Calculated properties

compound & space group & case & functional & ⟨δ⟩ relative to Ru metal [mm/s] \\
\hline
Sc$_{2}$VRu$_{3}$ & Cmmm, #65 & 99Ru Mössbauer spectroscopy & r²SCAN & -0.04 \\